| Formula | Symmetry | Method | Total magnetic moment per atom [μB/atom] |
|---|---|---|---|
| CaNiO3 | I4/mcm | r²SCAN+U | 0.00 |